| Compound | System | Theory | Remark | Result |
|---|---|---|---|---|
| Ir(111) slab with a p(2×2) array of O adatoms in threefold fcc positions (¼ monolayer) | I atom (bonded to Ti, and to 3 Ir of the surface; one of 2 alike) of intact adsorbed TiI4, surface coverage 0.98 nm⁻² | r²SCAN+rVV10 | at best metastable, as a reacted form is lower; a bond of the surface opens | I–Ti bond length 2.79 Å; shortest I(adsorbate)–Ir(surface) bond length 2.77 Å; longest I–Ir bond length to the surface 2.96 Å; height relative to the topmost heavy atom of the surface before adsorption 1.1 Å |
| clean NiSi(010) slab (Miller indices referred to the Pnma cell with b shortest) | I atom (bonded to Ti, and to Ni of the surface; one of 2 alike) of intact adsorbed TiI4, surface coverage 0.89 nm⁻² | r²SCAN+rVV10 | the thin slab distorts; the surface is metastable, as it has a lower form; partly dissociated, with a bond stretched by over 18%; at best metastable, as a reacted form is lower | I–Ti bond length 2.81 Å; adsorbate–substrate bond distance d(I–Ni) 2.60 Å; height relative to the topmost heavy atom of the surface before adsorption 2.8 Å |